| compound | case | method | adhesion energy between the two layers [J m-2] |
|---|---|---|---|
| molybdenum diselenide | two-dimensional structure, double layer, 180° relative rotation, Se facing a hollow of the other layer | LDA | 0.169 |